First-principles data

- Ba4Zr3O10 in I4/mmm: r2SCAN+rVV10 cell volume per atom 15.6 A^3/atom
- rhombohedral InSScSe in R3m, rhombohedral: SevenNet-0 (machine-learned potential) cell volume per atom 24.8 A^3/atom
- tetragonal manganese diantimonide in I4/mcm, tetragonal: HISS cell volume per atom 23.4 A^3/atom
- trigonal F$_{6}$InNaSi in P312, trigonal: r²SCAN cell volume per atom 16.1 A^3/atom